Simulation summary

H interstitial in amorphous In-Ga-Zn-O (In:Ga:Zn = 1:2:1), charge +1, as a hydroxyl whose O is bonded to Ga at 1.95 Å, Zn at 1.97 Å, with the next O 1.73 Å from H
functional: r2SCAN
remark: a learned potential made the glass; this method's wavenumbers just missed their lab check
harmonic O-H stretching frequency: 3160 cm^-1
O-H bond length: 0.990 Å
Bader net charge on hydrogen: 0.61 e

rutile TiO2 with 4 F for O and 1 Ti vacancy in 8 formula units, lowest arrangement found, stress-free, space group C2/m, the ideal rutile cell's axes a ≤ b, single domain at 0 K and fixed strain
functional: PBEsol
remark: the same calculation in r2SCAN+rVV10 missed its lab check; undoped rutile TiO2 comes out much too soft
avg. static dielectric constant κ: 89.3
εs along a: 99.2
static permittivity εb: 99.2
static dielectric tensor component εcc: 69.4

Σ99 (557)[1-10] symmetric tilt grain boundary in diamond-cubic Si
functional: r2SCAN
remark: not checked against measurements; a lower structure may exist; may depend on the cell's size
work of separation W_sep to relaxed, clean crystal surfaces: 2.57 J/m^2

gas-phase reaction Ti(OEt)4 + H2S → Ti(OEt)3(SH) + EtOH
functional: PBE0-D3(BJ)
remark: not checked against measurements
reaction enthalpy ΔHr at T = 298 K: 25.6 kJ mol⁻¹
ΔrS(298 K, 1 bar): 20 J/(mol K)

hydroxylated α-cristobalite SiO2(101) (single silanols, 4.9 OH/nm²), Hf atom (in a molecule with no bond to the surface; bonded to 4 N) of intact adsorbed Hf(NEtMe)4, coverage 0.61 per nm²
functional: r2SCAN ΔSCF on r2SCAN+rVV10 geometries
remark: not checked against measurements; at best metastable, as a reacted form is lower; less sure for a transition metal in a compound
Hf 4f7/2 core-level shift with respect to Hf bound to 4 N in gas-phase TEMAH: 0.23 eV
initial-state part of the Hf 4f7/2 shift (relative to Hf bonded to 4 N in gaseous Hf(NEtMe)4): 0.76 eV
final-state (screening) part of the Hf 4f7/2 shift (relative to Hf bonded to 4 N in gaseous Hf(NEtMe)4): -0.53 eV

polar Pca2₁ HfO2 containing Yb on 18.8% of cation sites together with compensating O-site vacancies on 4.69% of O sites, stress-free, one quasi-random Hf26Yb6O61 cell
functional: PBEsol
remark: not checked against measurements; the polar phase is strongly distorted; a more distorted form of the stress-free polar phase is lower
unit-cell parameter a: 5.195 Å
b-axis lattice constant: 5.071 Å
c lattice parameter: 5.118 Å

dissociative electron attachment to gas-phase PFBr yielding Br⁻ and PF
functional: ωB97M-V//ωB97X-D3(BJ)
remark: not checked against measurements
reaction threshold energy from thermochemistry at 0 K: -0.37 eV

beta-Si3N4 (P63/m), Fe on Si's site, charge +1, spin 5/2, about Cs symmetry, nucleus: Si with 4 N at 1.71 to 1.76 Å, 3.23 Å from the atom with the most spin
functional: r2SCAN on HSE06 geometries
remark: a state with opposed spins is lower; not HSE06's ground state; the isotropic part lacks core polarization
²⁹Si a_iso: 4.30 MHz
anisotropic part b of the silicon-29 hyperfine interaction (where A∥ = a + 2b): -0.36 MHz

aqueous cleavage of the B-O bond of [BF3-OH]⁻ by HF with H3O⁺, 3 further explicit waters, etchant at 1 mol/L, its parts already together, direct path with no adduct
functional: B3LYP-D4/C-PCM
remark: this method missed its lab check
ΔG at 25 °C from the lower to the upper of the two points defining the ωB97M-V barrier: 88.3 kJ mol⁻¹

the aqueous equilibrium [Sb(OH)3] + HF ⇌ [SbF(OH)2(H2O)]
functional: ωB97M-V/C-PCM//B3LYP-D4 with no outer waters
remark: not checked against measurements, and ωB97M-V/SMD's mean absolute error on binding constants is 8.1 log units
decimal logarithm of the equilibrium constant K at 25 °C: 6.0

CF2C(O)CC(CF3)O adsorbed on Rh(211)
functional: rev-vdW-DF2
nearest-neighbour O_ads–Rh_surf distance: 2.01 Å
nearest-neighbour C_ads–Rh_surf distance: 2.02 Å
length of the longest O-C bond within the adsorbed species: 1.32 Å
d_max(C-C) within the adsorbate: 1.54 Å
length of the longest C-F bond within the adsorbed species: 1.38 Å

bare Mo(110), reaction Mo(C6H6)2 → C12H11Mo* + H* (by C-H scission) at a full inhibitor layer of butanethiol (bound by BuSH → C4H9S* + ½ H2; 5.9 per nm²), less one molecule per cell,, 1.54 nm² cell, gas at 10 Pa
functional: transition-state theory on r2SCAN+rVV10
remark: not checked against measurements; a spectator ligand has slipped on or left its metal; with estimated vibrations
Arrhenius parameter Ea for the rate constant from the adsorbed state at 250 °C: 2.83 eV
log10 A (s⁻¹), reaction from the adsorbed state, 250 °C: 11.8
log10 k_fwd (k_fwd in s⁻¹, adsorbed reactant) at 250 °C: -15.5
log10 of the reverse rate constant in s⁻¹ at 250 °C: 2.7

a-InGaZnO4 cooled at a rate of 270 × 10¹² K/s, O atom (bonded to 2 Ga and 1 Zn; 2.74 Å from the defect) at an O vacancy holding one H (charge -1; as H on metal; the missing O was bonded to 1 In, 1 Ga and 1 Zn; nearest metals Zn at 1.5 Å, Ga at 2.0 Å, In at 2.8 Å, In at 3.2 Å and Ga at 3.3 Å)
functional: r2SCAN
remark: not checked against measurements; a learned potential made the glass; it may ionize in a larger cell; metals trap two of the electrons, and in HSE06 such forms are almost never as stable as charge +1; without the cell's charged background, about 0.2 eV higher per unit of positive charge; with the core hole its sign may differ
initial-state O 1s core-level shift (CLS) from the mean O binding energy in the defect-free film: 0.36 eV
initial-state O 1s core-level binding energy shift relative to the same atom in the defect-free structure: 0.26 eV

H-covered, 2×2-reconstructed InP(001) surface, reaction Ga(C2H5)3(g) + H* → Ga(C2H5)2* + C2H6(g) (exchange with a surface group; the molecule's C atom bonds to the surface group's H atom, and the rest of the molecule stays on the surface) at a surface P atom, one H on each dimer, 1.39 nm² cell
functional: r2SCAN+rVV10
remark: not checked against measurements; includes a rearrangement after desorption
energetic span of the reaction path, desorption included (largest rise from any state to a later one): 0.92 eV

(11-20)-oriented 180° domain wall in AlN with the wurtzite structure, the armchair inversion boundary, at -3% biaxial strain across the polar axis
functional: r2SCAN+rVV10
remark: not checked against measurements
areal energy density of the domain wall: 345.4 mJ/m²
Peierls energy barrier for one-step translation of the whole domain wall: 415.4 mJ/m²
activationless field for motion of the whole domain wall at 0 K: 35 MV/cm
change in polarization across the domain wall: 299.5 μC/cm²

SiC (P63mc), recoiling Si atom, 4H polytype, on one of the polytype's inequivalent sites, bonded to 4 C, 192-atom cell at 0 K, kicked about 3° off [10-10], 17° from pointing at a bonded neighbour, on a line that passes 0.5 Å from the C atom 1.8 Å ahead, one trajectory after a recoil of 24.8 eV
functional: PBEsol on r2SCAN geometries
remark: not checked against measurements
E_stored (relaxed defect configuration): 5.80 eV

single Rh adatom on H/Ru(0001) (θ_H = 1 ML in fcc hollows), including any reaction with the surface
functional: PBEsol
remark: the same calculation in r2SCAN+rVV10 missed its lab check; it reacts with the surface, and a lower structure may well be missing
energy released on adsorbing a free atom from vacuum (positive if exothermic): 4.87 eV

saddle point on the gas-phase reaction path from SiCl(CH3)3 + Si(NH2)4 to Si(CH3)3(NHSi(NH2)3) + HCl, singlet path, step 1 of 2; second reactant: a molecular model of an amino group; surface modeled: silicon nitride
functional: ωB97X-D3(BJ)
H–Cl distance (bond formed in the reaction): 2.64 Å
MBO of the H–Cl bond that forms in the reaction: 0.00

C2H6* → C2H5* + H* on the Si-terminated NiSi2(111) surface
functional: rev-vdW-DF2
C–H distance in the transition state, breaking bond: 1.47 Å
absolute value of the transition-state imaginary frequency, frozen slab: 1253 cm^-1
net charge on the adsorbate at the saddle point (Bader partitioning): -0.32 e
change in forward activation energy on including zero-point energy: -0.15 eV

gaseous Zr(MeCp)2Me, name: methylbis(methylcyclopentadienyl)zirconium
functional: binary-encounter-Bethe (BEB) theory on Hartree-Fock orbitals with an ωB97M-V threshold
remark: not checked against measurements; Hartree-Fock's electronic state may differ from DFT's
σ_max (total electron-impact ionization): 35.1 Å²
E(σ_max) for electron-impact ionization: 72 eV

solid Al(C14H26N3)(Et)2 (C14H26N3 has SMILES CC(C)(C)NCc1ccc(CNC(C)(C)C)[n-]1), molecular crystal, space group P21/c, 4 formula units per primitive cell
functional: PBE0-D4//rev-vdW-DF2
remark: the same calculation in rev-vdW-DF2 missed its lab check on differences between like compounds; the molecule's bonding changes as it leaves the crystal
static energy of sublimation ΔE_sub, phonons and molecular vibrations excluded: 127.2 kJ mol⁻¹
Δ_subH at 298 K (approximated by static Δ_subE − 2RT): 122.3 kJ mol⁻¹
ΔE_disp (D4 part of the static sublimation energy): 129.5 kJ mol⁻¹

LiIr3 (Imm2), r2SCAN structure, axes a < c < b
functional: PBEsol + Boltzmann transport with a constant mean free path
remark: the same calculation in r2SCAN missed its lab check
ordinary RH (B ∥ a, B → 0, 295 K): 1.73 ×10⁻¹⁰ m³/C
initial slope dρ_H/dB of the ordinary Hall resistivity for B ∥ b at 295 K (negative if electron-like): 0.563 ×10⁻¹⁰ m³/C
normal Hall coefficient at 295 K in a weak magnetic field parallel to c (negative for n-type conduction): 1.93 ×10⁻¹⁰ m³/C
direction-averaged ordinary low-field Hall coefficient RH at 295 K (negative for electrons): 1.41 ×10⁻¹⁰ m³/C

aqueous conversion of [Ti(SO4)2(H2O)4] (pentagonal bipyramidal, singlet, ligand bound by 3 sulfuryl O) to [Ti(HSO4)2(OH)2(H2O)2] (octahedral, singlet, ligand bound by 2 sulfuryl O, protonated at sulfuryl O ×2), balanced by liquid water; ligand, in any protonation state: sulfate
functional: LC-ωPBE-D3(BJ)/SMD//B3LYP-D4 with no outer waters
remark: not checked against measurements
standard-state Gibbs free energy change (25 °C): -6.7 kJ mol⁻¹

wurtzite ZnO (P6_3mc, no. 186), F_i, in the lowest form on its migration path
functional: r2SCAN
remark: a rival form or path lies close; not checked against measurements
relaxation volume of the defect with charge -1, electron chemical potential at the VBM: 5.5 Å^3
charge-state -1 relaxation volume, Fermi level pinned to the conduction band edge: 3.9 Å^3